HSE03 predicts that tin substituting for palladium in L12 VPd3 (1 in 24) (remark: not the ground state; doubtful) has a net magnetic moment of the simulation cell (spin only) of 15.93 μ_B. LDA predicts that platinum substituting for silicon in C40 CrSi2 (P6222) (1 in 18) has a net magnetic moment of the simulation cell (spin only) of 0.000 μ_B and a highest spin moment of any atom of 0.000 μ_B. MS-PBEl gives gallium substituting for silicon in orthorhombic Ba2SiO4 (Pnma) (1 in 4) a net magnetic moment of the simulation cell (spin only) of 0.999 μ_B and a highest spin moment of any atom of 0.309 μ_B. LDA gives a neutral missing phosphorus atom (site 1 of 2) in In3PAsSb (P-4m2) (24-atom cell) (remark: doubtful) a net magnetic moment of the simulation cell (spin only) of 0.000 μ_B and a highest spin moment of any atom of 0.000 μ_B. MS1 gives a neutral Zn vacancy in MgZn2S3 (Cmc21) (48-atom cell) a net magnetic moment of the simulation cell (spin only) of 2 μ_B and a highest spin moment of any atom of 0.260 μ_B. r²SCAN predicts that nickel substituting for vanadium in MgVO3 (Cmcm) (25% Ni) has a net magnetic moment of the simulation cell (spin only) of 5 μ_B. HSE06 predicts that niobium substituting for uranium in U3As4 (I-43d) (1 in 12) has a net magnetic moment of the simulation cell (spin only) of 22.98 μ_B. optPBE-vdW gives chlorine substituting for sulfur (site 3 of 3) in RbTlS5 (Cm) (1 in 20) a net magnetic moment of the simulation cell (spin only) of 1 μ_B and a highest spin moment of any atom of 0.211 μ_B. PBEsol gives vanadium substituting for tin in a sheet of HfSnPtSe6 (1 in 4) a net magnetic moment of the simulation cell (spin only) of 1 μ_B and a highest spin moment of any atom of 1.101 μ_B. PBEsol+U predicts that Ni substituting for Sc (site 1 of 2) in Y3ScO6 (R-3) (1 in 4) has a net magnetic moment of the simulation cell (spin only) of 3 μ_B and a highest spin moment of any atom of 2.113 μ_B. AM05 predicts that a neutral missing barium atom (8-fold site) in Ba2SiS4 (P21/m) (28-atom cell) (remark: doubtful: the moment doesn't fit the electron count, so bands are partly filled on this k-mesh) has a net magnetic moment of the simulation cell (spin only) of 1.332 μ_B and a highest spin moment of any atom of 0.171 μ_B. r²SCAN+D3(BJ) gives a neutral H interstitial in SrRuIrO6 (P312) (27-atom cell) (remark: doubtful) a net magnetic moment of the simulation cell (spin only) of 4 μ_B and a highest spin moment of any atom of 1.444 μ_B.